[PET-OMAD-S (machine-learned potential)] TaGe2 (tantalum digermanide) (I4/mmm), in the unit cell of MoGe2 (remark: without LO-TO splitting): highest zone-center phonon = 245 cm-1
[PBE] LuSiGeNbO8 (I-4m2): lowest optical phonon at the zone centre (negative if imaginary) = 111.3 cm⁻¹, mean electronic relative permittivity = 4.694, long-wavelength refractive index (mean over directions) = 2.166